Simulation summary

orthorhombic SnGe$_2$ZnO$_4$ (#25) | rVV10 | formation energy from the elements -1.23 eV atom⁻¹
orthorhombic tantalum oxide Ta$_2$O$_5$ (#65) | r²SCAN (remark: doubtful: it includes the strain energy of another functional's geometry) | formation energy from the elements -3.10 eV atom⁻¹ [experiment: Ta2O5 (phase not stated): formation enthalpy = -486 kcal/mol, or -3.011 eV/atom (298 K)]
orthorhombic ordered Sn$_{0.5}$Si$_{0.5}$O$_2$ (#65) | MS2 (remark: doubtful: it includes the strain energy of another functional's geometry) | formation energy from the elements -2.24 eV atom⁻¹
tetragonal indium aluminum antimonide InAl$_2$Sb$_3$ (#119) | PET-OMat-S (machine-learned potential) | formation energy from the elements -0.12 eV atom⁻¹
monoclinic BiSbAs$_2$SeTe$_5$ (#8) | PET-MAD-S 1.6+D3(BJ) (machine-learned potential) | formation energy from the elements -0.09 eV atom⁻¹
GeTiO4 (Cmmm) | GGA-PBE | formation energy from the elements -2.32 eV atom⁻¹
monoclinic ordered Sn$_{0.5}$Ge$_{0.5}$S (#8) | GGA-PBE | formation energy from the elements -0.31 eV atom⁻¹
BN (P-6m2), sheet, 1 layer | rVV10 | formation energy from the elements -1.27 eV atom⁻¹